First-principles data

The Al_Ga-Nᵢ complex in wurtzite gallium nitride (No. 186) (q = -1, point group C1) was studied in DFT (r2SCAN), where its d(N–N) at the defect equals 1.487 Å, its average distance between the defect Al atom and 4 neighboring N atoms equals 1.904 Å and its net spin magnetic moment equals 0 Bohr magnetons.
Within r2SCAN+rVV10, an N atom (bonded to N, and to Si and Co of the surface) of intact adsorbed N2O on CoSi₂(111) (bare, Si-Co-Si termination) (coverage = 0.91/nm2) (remark: at best metastable, as a reacted form is lower) is found to have a bond distance R(N–N) of 1.25 Å, a N–Si bond length to the surface of 1.81 Å, a N–Co bond length to the surface of 1.88 Å and a vertical offset Δz from the highest non-H atom of the pre-adsorption surface of 1.0 Å.
Within r2SCAN+rVV10, an N atom (bonded to N, and to 2 Mo of the surface) of intact adsorbed N2O on Mo(110)-(2×1)-O (θ = 1/2, 3-fold hollow sites) (coverage = 0.89/nm2) (remark: at best metastable, as a reacted form is lower) is found to have a bond distance R(N–N) of 1.33 Å, a smallest r(N–Mo) to a substrate atom of 2.07 Å, a N-Mo bond length to surface (max) of 2.08 Å and a vertical offset Δz from the highest non-H atom of the pre-adsorption surface of 0.4 Å.
A surface N atom (bonded to N and 2 Si; 4.0 Å below the adsorbate-free surface's top heavy atom) beside reacted XeF2 (split into Xe (with no bond to the surface) and 2 × F (on Si)) on non-crystalline Si₃N₄ functionalized with NH₂ at 4.3 groups/nm² and NH at 4.3 groups/nm² (coverage = 0.86/nm2) was studied in r2SCAN+rVV10 (remark: one small patch, and a learned potential made the glass; the surface is metastable, as it has a lower form; other products may be lower), where its bond distance R(N–N) equals 1.47 Å, its d_min(N–Si) equals 1.71 Å and its maximum bond distance r_max(N–Si) equals 1.79 Å.